Computed values

Compound  Symmetry  Method  Average first-shell bond length around the Ti site [angstrom]
TiSTe  C2/m  r2SCAN+rVV10  2.423
Ti2H  C2/m  r2SCAN  2.092
Ti4Ga3Si5  Cm  r2SCAN  2.756